Calculations on Ga₂NiZr₆ (P6̄2m) with DFT-r2SCAN yield a Ni local moment of 0.03 μB.

With r2SCAN with spin–orbit coupling, we obtain for CuGaGeS4 (I-4) a valence-band spin-splitting energy of 0.00 meV, an α (VB spin splitting) of 0.07 eV Å and an energy separation of the spin-split conduction bands of 0.00 meV.

With DFT-r2SCAN, we obtain for N₂ScTi (P4/mmm) a Sc 3d electron count per atom (filled states) of 1.5, a Sc 3d-band center vs. E_F (occupied states) of -4.36 eV, a Ti 3d electron count per atom (filled states) of 2.4, a Ti 3d-band center vs. E_F (occupied states) of -3.78 eV, a N 2p electron count per atom (filled states) of 4.2 and a N 2p-band center vs. E_F (occupied states) of -4.63 eV.

Calculations on Ag₂Ba₃In₉ (Immm) with DFT-r2SCAN yield an avg. Bader charge (Ba) of 1.19 e, an avg. Bader charge (Ag) of -0.41 e and an avg. Bader charge (In) of -0.31 e.

Calculations on Mg3Zr2 (R-3m) with DFT-r2SCAN yield a formation energy per atom of 0.06 eV per atom.

Calculations on CaMgMnF6 (P-31c) with r2SCAN+U yield an electron density-of-states effective mass of 0.57 m_e, an effective density of states at the conduction band edge at 300 K of 1.1e+19 cm⁻³, an energy of the next same-spin conduction band above the lowest conduction band of 1.06 eV and a spacing between the uppermost valence band and the next one of like spin of 0.00 eV.

Calculations on Mg5Pt6Au (Immm) with DFT-r2SCAN yield a density of states at the Fermi energy of 0.26 per eV per atom.

Calculations on PdAg9Au2 (P4/mmm) with DFT-r2SCAN yield an incompressibility of 117 GPa.